DFT results

elpasolite GaKRb2F6, Cs-for-K substitution, 1 in 4 | PBE | ΔE_sub 0.98 eV
tetragonal In2BPAs2 (I-4m2, no. 119), Fe-for-B substitution, 1 in 5 | PBE | ΔE_sub -1.28 eV
hexagonal ordered Hf0.5Ti0.5N (P-6m2, no. 187), W-for-Ti substitution, 1 in 9 | r2SCAN | ΔE_sub 3.18 eV
triclinic ordered Sn0.125Si0.375Ge0.5 (P1, no. 1), C-for-Ge substitution (site 1 of 4), 1 in 16 | r2SCAN | ΔE_sub 1.97 eV
InGa3Se4 (P3m1), Sn substituting for In (site 2 of 2), 1 in 6 | PET-OMat-S+D3(BJ) (machine-learned potential) | ΔE_sub 0.64 eV
GeSb2Se2Te2 (R3m), Al substituting for Ge, 1 in 4 | rev-vdW-DF2 | ΔE_sub -0.28 eV
tetragonal ditantalum silicide (I4/mcm, no. 140), Sn-for-Ta substitution, 1 in 16 | SevenNet-0 (machine-learned potential) | ΔE_sub 1.98 eV
triclinic ordered Ta0.5Nb0.5C (P1, no. 1), Ti-for-Nb substitution (site 2 of 3), 1 in 6 | revPBE (remark: doubtful: it includes the strain energy of another functional's geometry) | ΔE_sub -0.79 eV
monoclinic Si2GeO6 (C2, no. 5), Ag-for-Ge substitution, 1 in 4 | PET-OMat-S (machine-learned potential) | ΔE_sub 8.25 eV
InSn (Pm-3m), Zn substituting for In, 1 in 16 | revPBE+D3(BJ) (remark: doubtful: it includes the strain energy of another functional's geometry) | ΔE_sub 0.42 eV
rhombohedral MgGaAlO4 (R3m, no. 160), Si-for-Al substitution, 1 in 4 | PBE | ΔE_sub 3.07 eV
tetragonal AgTi2 (I4/mmm, no. 139), Au-for-Ag substitution, 1 in 9 | PET-OMAD-S (machine-learned potential) | ΔE_sub -0.91 eV